Relaxed structures from a DFT study of Ge on In's site at the In core of the Lomer edge dislocation in InP (F-43m)

They can include metastable forms and reference structures, such as a clean host or a free molecule. Learned potentials proposed many of the starting structures, and made any amorphous part.

The defect in the dipole's cell (GeIn279P280, charge -1), relaxed in r2SCAN:
560
Lattice="20.6708 -20.9767 -2.0937 20.6722 20.9767 2.0832 0 0 16.707" pbc="T T T"
In 20.705 -18.762 -0.007
P 22.865 -17.261 -0.009
P 18.74 -17.198 -0.006
In 21.272 -12.774 -0.008
In 25.409 -12.823 -0.016
In 17.21 -12.651 -0.006
In 13.134 -12.458 -0.003
P 27.555 -11.363 -0.011
P 23.36 -11.273 -0.011
P 19.285 -11.205 -0.007
P 11.024 -11.103 0
P 15.232 -11.101 -0.002
In 8.943 -6.93 -0.005
In 13.087 -6.909 -0.012
In 17.185 -6.828 -0.01
In 21.206 -6.745 -0.007
In 25.365 -6.738 -0.009
In 29.592 -6.664 -0.009
In 33.796 -6.663 -0.009
P 11.004 -5.531 -0.007
P 6.957 -5.404 -0.026
P 15.102 -5.423 -0.013
P 19.124 -5.23 -0.008
P 23.237 -5.227 -0.009
P 27.419 -5.181 -0.008
P 35.968 -5.18 -0.011
P 31.693 -5.078 -0.009
In 9.67 -1.187 -0.042
In 12.405 -1.215 0.008
In 1.565 -0.766 0
In 5.717 -0.849 0.006
In 16.328 -0.844 -0.002
In 20.479 -0.765 -0.006
In 24.689 -0.735 -0.006
In 28.954 -0.654 -0.009
In 34.435 -0.654 -0.01
In 38.7 -0.734 -0.012
P 9.074 -2.563 2.046
P 20.233 -20.206 2.081
In 23.127 -15.788 2.08
In 19.011 -15.737 2.083
P 25.286 -14.325 2.079
P 21.119 -14.245 2.082
P 17.117 -14.081 2.084
In 19.297 -9.755 2.079
In 23.376 -9.77 2.08
In 27.552 -9.81 2.078
In 11.024 -9.694 2.083
In 15.214 -9.689 2.081
P 8.922 -8.325 2.086
P 13.116 -8.312 2.079
P 17.268 -8.25 2.079
P 25.456 -8.262 2.079
P 21.319 -8.228 2.08
P 29.619 -8.224 2.078
In 11.015 -4.122 2.084
In 7.067 -4.008 2.083
In 14.986 -4.012 2.082
In 18.905 -3.767 2.082
In 23.021 -3.741 2.081
In 27.27 -3.663 2.08
In 36.116 -3.662 2.077
In 31.694 -3.519 2.079
P 12.969 -2.58 2.085
P 5.252 -2.284 2.089
P 16.794 -2.28 2.084
P 20.882 -2.22 2.081
P 25.046 -2.208 2.082
P 38.341 -2.207 2.076
P 29.362 -2.114 2.079
P 34.024 -2.113 2.079
In 8.517 2.007 2.089
In 13.542 2.012 2.088
In 4.216 2.182 2.088
In 17.835 2.185 2.084
In 22.014 2.214 2.083
In 26.093 2.253 2.081
In 37.3 2.253 2.078
In 29.918 2.749 2.082
In 33.473 2.748 2.077
P 11.027 3.201 2.085
P 6.469 3.6 2.083
P 15.587 3.609 2.084
P 19.857 3.719 2.084
P 23.98 3.777 2.082
P 27.811 4.068 2.083
P 35.58 4.067 2.077
P 31.695 4.465 2.08
In 8.947 8.003 2.084
In 13.102 8.006 2.085
In 17.318 8.167 2.083
In 21.451 8.207 2.083
In 25.508 8.323 2.083
In 29.586 8.519 2.082
P 11.023 9.595 2.084
P 15.164 9.618 2.084
P 19.366 9.713 2.082
P 23.437 9.775 2.085
P 27.486 9.872 2.084
In 17.351 14.24 2.083
In 21.51 14.232 2.083
In 25.543 14.163 2.07
P 23.592 15.746 2.083
P 19.48 15.75 2.082
In 20.706 -18.763 4.169
P 22.865 -17.262 4.169
P 18.74 -17.199 4.171
In 21.269 -12.771 4.171
In 25.407 -12.823 4.174
In 17.205 -12.644 4.17
In 13.132 -12.452 4.172
P 27.555 -11.362 4.168
P 23.359 -11.272 4.172
P 19.282 -11.201 4.17
P 11.024 -11.094 4.173
P 15.227 -11.091 4.172
In 8.95 -6.919 4.173
In 13.092 -6.91 4.172
In 17.191 -6.831 4.17
In 21.21 -6.747 4.168
In 25.367 -6.739 4.168
In 29.593 -6.664 4.166
In 33.795 -6.663 4.167
P 11.016 -5.529 4.173
P 6.941 -5.425 4.174
P 15.111 -5.43 4.171
P 19.13 -5.233 4.17
P 23.241 -5.229 4.169
P 27.421 -5.181 4.169
P 35.967 -5.18 4.166
P 31.693 -5.078 4.167
In 9.651 -1.227 4.172
In 12.391 -1.222 4.173
In 1.565 -0.765 4.175
In 5.72 -0.844 4.174
In 16.325 -0.844 4.171
In 20.48 -0.766 4.17
In 24.69 -0.736 4.17
In 28.955 -0.655 4.167
In 34.434 -0.655 4.167
In 38.699 -0.735 4.164
P 7.936 0.611 4.173
P 14.11 0.613 4.172
P 3.754 0.737 4.175
P 18.292 0.738 4.17
P 22.484 0.769 4.171
P 26.691 0.838 4.169
P 36.699 0.839 4.166
P 30.577 1.37 4.17
P 32.811 1.37 4.165
In 11.026 4.802 4.173
In 6.662 5.098 4.174
In 15.391 5.104 4.172
In 19.595 5.194 4.173
In 23.707 5.238 4.171
In 27.699 5.499 4.172
In 35.693 5.499 4.166
In 31.696 5.816 4.169
P 8.925 6.434 4.173
P 13.125 6.436 4.173
P 17.438 6.66 4.173
P 21.604 6.735 4.173
P 25.6 6.894 4.172
P 29.592 7.131 4.171
P 33.8 7.131 4.169
In 11.023 11.162 4.173
In 15.166 11.171 4.173
In 19.347 11.216 4.171
In 23.429 11.231 4.168
In 27.496 11.278 4.169
P 17.263 12.718 4.171
P 25.458 12.739 4.161
P 13.097 12.755 4.173
P 21.403 12.754 4.171
In 19.695 17.237 4.171
In 23.811 17.211 4.172
P 21.834 18.757 4.171
P 20.235 -20.206 6.258
In 23.133 -15.789 6.258
In 19.014 -15.738 6.258
P 25.301 -14.34 6.266
P 21.124 -14.247 6.259
P 17.119 -14.082 6.256
In 19.296 -9.754 6.259
In 23.373 -9.763 6.258
In 27.553 -9.807 6.256
In 11.024 -9.694 6.262
In 15.213 -9.689 6.261
P 8.922 -8.325 6.261
P 13.116 -8.311 6.265
P 25.456 -8.26 6.257
P 17.267 -8.249 6.262
P 21.316 -8.224 6.259
P 29.62 -8.222 6.255
In 11.015 -4.122 6.261
In 7.067 -4.008 6.265
In 14.987 -4.013 6.261
In 18.905 -3.768 6.258
In 23.021 -3.741 6.257
In 27.27 -3.664 6.257
In 36.116 -3.662 6.254
In 31.694 -3.519 6.256
P 9.074 -2.562 6.299
P 12.97 -2.58 6.261
P 5.252 -2.284 6.258
P 16.794 -2.28 6.259
P 20.882 -2.221 6.258
P 25.046 -2.208 6.259
P 38.341 -2.207 6.253
P 29.362 -2.114 6.256
P 34.024 -2.113 6.256
In 8.517 2.007 6.256
In 13.542 2.012 6.257
In 4.216 2.182 6.262
In 17.835 2.184 6.258
In 22.014 2.213 6.259
In 26.092 2.252 6.258
In 37.3 2.252 6.254
In 29.918 2.748 6.259
In 33.473 2.747 6.253
P 11.027 3.201 6.26
P 6.469 3.6 6.264
P 15.586 3.609 6.26
P 19.857 3.717 6.26
P 23.98 3.776 6.258
P 27.811 4.066 6.259
P 35.58 4.066 6.253
P 31.695 4.464 6.256
In 8.947 8.004 6.262
In 13.102 8.007 6.26
In 17.319 8.168 6.262
In 21.456 8.214 6.259
In 25.509 8.327 6.259
In 29.587 8.525 6.257
P 11.024 9.595 6.262
P 15.165 9.618 6.262
P 19.368 9.714 6.26
P 23.443 9.786 6.26
P 27.486 9.877 6.258
In 17.35 14.24 6.26
In 21.508 14.234 6.259
In 25.531 14.151 6.258
P 19.477 15.75 6.26
P 23.589 15.746 6.258
In 20.712 -18.762 8.345
P 22.877 -17.266 8.347
P 18.746 -17.199 8.347
In 21.271 -12.772 8.346
In 25.406 -12.815 8.345
In 17.21 -12.651 8.345
In 13.134 -12.458 8.347
P 27.557 -11.36 8.344
P 23.357 -11.269 8.346
P 19.285 -11.204 8.346
P 11.024 -11.103 8.345
P 15.232 -11.101 8.344
In 21.205 -6.743 8.347
In 25.365 -6.737 8.345
In 29.592 -6.663 8.344
In 33.796 -6.662 8.344
P 19.123 -5.229 8.349
P 23.237 -5.227 8.347
P 27.419 -5.18 8.346
P 35.968 -5.179 8.343
P 31.693 -5.077 8.344
In 12.406 -1.216 8.338
In 5.717 -0.849 8.341
In 16.328 -0.845 8.345
In 20.479 -0.766 8.346
In 24.689 -0.736 8.347
In 28.954 -0.655 8.345
In 34.435 -0.655 8.344
In 38.7 -0.735 8.341
P 14.116 0.621 8.349
P 18.292 0.74 8.347
P 22.483 0.769 8.348
P 26.69 0.838 8.346
P 36.701 0.839 8.343
P 30.578 1.37 8.347
P 32.811 1.369 8.342
In 11.025 4.807 8.341
In 15.389 5.1 8.349
In 19.593 5.193 8.348
In 23.706 5.237 8.346
In 27.698 5.499 8.346
In 35.694 5.498 8.341
In 31.696 5.816 8.343
P 13.126 6.437 8.349
P 21.602 6.734 8.345
P 25.6 6.893 8.346
P 29.592 7.131 8.343
P 33.801 7.131 8.341
In 11.024 11.164 8.348
In 15.166 11.172 8.35
In 19.348 11.217 8.348
In 27.497 11.279 8.346
P 17.263 12.718 8.349
P 13.098 12.756 8.35
P 21.404 12.755 8.347
In 19.695 17.237 8.348
In 23.811 17.211 8.344
P 21.834 18.757 8.347
In 8.943 -6.93 8.352
In 13.087 -6.909 8.356
In 17.184 -6.828 8.351
P 11.004 -5.531 8.352
P 6.957 -5.404 8.374
P 15.102 -5.423 8.356
In 9.671 -1.186 8.387
In 1.566 -0.766 8.351
P 7.929 0.617 8.352
P 3.757 0.737 8.351
In 6.678 5.072 8.367
P 8.926 6.433 8.352
P 17.435 6.657 8.351
In 23.429 11.232 8.351
P 25.458 12.739 8.355
P 20.254 -20.208 10.434
In 23.133 -15.789 10.433
In 19.015 -15.738 10.435
P 25.293 -14.328 10.433
P 21.124 -14.247 10.434
P 17.12 -14.083 10.434
In 19.3 -9.758 10.434
In 23.374 -9.763 10.434
In 27.554 -9.806 10.432
In 11.025 -9.707 10.435
In 15.222 -9.702 10.434
P 8.922 -8.341 10.434
P 13.121 -8.332 10.432
P 17.27 -8.256 10.435
P 25.456 -8.26 10.434
P 21.317 -8.225 10.435
P 29.62 -8.221 10.432
In 18.893 -3.764 10.437
In 23.013 -3.739 10.435
In 27.267 -3.662 10.434
In 36.119 -3.661 10.432
In 31.694 -3.518 10.433
P 12.941 -2.585 10.431
P 5.253 -2.282 10.433
P 16.776 -2.273 10.441
P 20.871 -2.218 10.437
P 25.04 -2.207 10.436
P 38.346 -2.206 10.43
P 29.359 -2.113 10.433
P 34.026 -2.113 10.433
In 8.562 1.97 10.445
In 13.526 2.018 10.429
In 4.228 2.176 10.438
In 17.829 2.186 10.433
In 22.01 2.214 10.435
In 26.091 2.253 10.434
In 37.304 2.253 10.43
In 29.918 2.749 10.435
In 33.474 2.748 10.429
P 11.031 3.207 10.435
P 15.578 3.604 10.441
P 19.853 3.717 10.437
P 23.977 3.776 10.435
P 27.811 4.067 10.435
P 35.582 4.066 10.429
P 31.696 4.465 10.432
In 8.95 8.008 10.438
In 13.101 8.008 10.436
In 17.318 8.169 10.437
In 21.451 8.208 10.434
In 25.508 8.324 10.435
In 29.586 8.519 10.431
P 11.025 9.598 10.438
P 15.164 9.619 10.438
P 19.367 9.714 10.436
P 23.437 9.775 10.433
P 27.486 9.872 10.431
In 17.351 14.241 10.437
In 21.511 14.233 10.436
In 25.544 14.164 10.446
P 23.592 15.746 10.432
P 19.48 15.75 10.437
In 11.015 -4.157 10.451
In 7.062 -4.002 10.479
In 14.979 -4.013 10.45
P 6.502 3.561 10.467
P 9.097 -2.53 10.563
In 20.712 -18.763 12.523
P 22.877 -17.266 12.52
P 18.746 -17.2 12.523
In 21.272 -12.773 12.523
In 25.406 -12.815 12.521
In 17.21 -12.651 12.523
In 13.135 -12.459 12.525
P 27.557 -11.36 12.52
P 23.357 -11.269 12.522
P 19.285 -11.205 12.523
P 11.024 -11.104 12.526
P 15.232 -11.101 12.525
In 8.948 -6.952 12.527
In 13.103 -6.943 12.526
In 17.195 -6.837 12.524
In 21.207 -6.744 12.523
In 25.365 -6.737 12.522
In 29.592 -6.662 12.521
In 33.795 -6.662 12.522
P 11.021 -5.57 12.526
P 6.937 -5.459 12.527
P 15.106 -5.442 12.525
P 19.125 -5.229 12.524
P 23.237 -5.226 12.523
P 27.419 -5.18 12.523
P 35.967 -5.179 12.52
P 31.693 -5.077 12.521
Ge 9.637 -1.342 12.526
In 12.348 -1.295 12.526
In 5.747 -0.875 12.527
In 1.588 -0.768 12.529
In 16.277 -0.838 12.525
In 20.457 -0.764 12.524
In 24.68 -0.735 12.524
In 28.951 -0.654 12.521
In 34.439 -0.654 12.521
In 38.71 -0.734 12.518
P 8.102 0.439 12.526
P 14.006 0.599 12.526
P 3.799 0.729 12.528
P 18.254 0.736 12.524
P 22.467 0.767 12.524
P 26.683 0.837 12.522
P 36.708 0.839 12.519
P 30.578 1.37 12.524
P 32.812 1.37 12.518
In 11.028 4.808 12.526
In 6.671 5.098 12.527
In 15.389 5.105 12.525
In 19.592 5.193 12.525
In 23.706 5.237 12.523
In 27.698 5.498 12.523
In 35.695 5.498 12.518
In 31.697 5.815 12.52
P 8.929 6.438 12.526
P 13.125 6.439 12.526
P 17.436 6.659 12.526
P 21.601 6.734 12.523
P 25.6 6.892 12.523
P 29.592 7.13 12.521
P 33.801 7.13 12.519
In 11.024 11.165 12.526
In 15.165 11.172 12.527
In 19.346 11.217 12.524
In 23.418 11.22 12.522
In 27.494 11.268 12.522
P 17.262 12.718 12.525
P 25.449 12.721 12.519
P 13.098 12.757 12.527
P 21.402 12.754 12.524
In 19.698 17.238 12.525
In 23.81 17.204 12.521
P 21.841 18.758 12.525
P 9.096 -2.531 14.49
P 20.235 -20.205 14.611
In 23.133 -15.79 14.608
In 19.015 -15.738 14.612
P 25.301 -14.34 14.6
P 21.124 -14.248 14.61
P 17.12 -14.083 14.612
In 19.3 -9.758 14.612
In 23.374 -9.764 14.611
In 27.554 -9.807 14.609
In 11.025 -9.708 14.617
In 15.222 -9.702 14.616
P 8.922 -8.341 14.62
P 13.121 -8.332 14.619
P 17.27 -8.256 14.613
P 25.456 -8.26 14.61
P 21.317 -8.225 14.611
P 29.619 -8.221 14.609
In 11.015 -4.157 14.601
In 7.062 -4.002 14.576
In 14.979 -4.013 14.6
In 18.893 -3.764 14.611
In 23.013 -3.739 14.611
In 27.267 -3.662 14.611
In 36.118 -3.661 14.608
In 31.694 -3.518 14.609
P 12.941 -2.585 14.621
P 5.253 -2.282 14.621
P 16.776 -2.273 14.609
P 20.871 -2.218 14.611
P 25.04 -2.207 14.612
P 38.346 -2.205 14.606
P 29.359 -2.113 14.609
P 34.026 -2.112 14.609
In 8.562 1.969 14.608
In 13.526 2.018 14.622
In 4.228 2.176 14.618
In 17.829 2.186 14.615
In 22.01 2.214 14.613
In 26.091 2.253 14.611
In 37.304 2.253 14.608
In 29.918 2.749 14.612
In 33.474 2.748 14.607
P 11.031 3.207 14.617
P 6.503 3.561 14.588
P 15.578 3.604 14.609
P 19.852 3.717 14.613
P 23.977 3.776 14.611
P 27.81 4.067 14.612
P 35.582 4.066 14.606
P 31.696 4.465 14.609
In 8.95 8.008 14.615
In 13.101 8.008 14.616
In 17.318 8.168 14.615
In 21.451 8.207 14.612
In 25.506 8.322 14.613
In 29.586 8.517 14.61
P 11.025 9.598 14.615
P 15.164 9.619 14.615
P 19.366 9.714 14.613
P 23.437 9.776 14.613
P 27.485 9.87 14.611
In 25.514 14.132 14.611
In 17.35 14.24 14.614
In 21.506 14.231 14.613
P 23.589 15.744 14.612
P 19.478 15.75 14.613
P 7.929 0.617 16.701
P 14.116 0.621 16.702
P 3.756 0.737 16.706
P 18.292 0.74 16.701
P 22.483 0.77 16.701
P 26.69 0.839 16.699
P 36.701 0.84 16.696
P 30.578 1.371 16.701
P 32.811 1.371 16.695
In 11.025 4.807 16.711
In 6.678 5.072 16.687
In 15.388 5.1 16.701
In 19.592 5.192 16.702
In 23.706 5.237 16.7
In 27.698 5.498 16.701
In 35.695 5.498 16.695
In 31.697 5.815 16.698
P 8.926 6.433 16.7
P 13.126 6.437 16.702
P 17.435 6.657 16.701
P 21.601 6.733 16.701
P 25.6 6.892 16.702
P 29.592 7.13 16.7
P 33.801 7.13 16.698
In 11.024 11.164 16.704
In 15.165 11.171 16.704
In 19.346 11.216 16.702
In 23.418 11.22 16.704
In 27.494 11.268 16.7
P 17.262 12.718 16.702
P 25.449 12.72 16.703
P 13.098 12.756 16.704
P 21.402 12.754 16.702
In 19.698 17.238 16.701
In 23.81 17.204 16.702
P 21.841 18.759 16.7
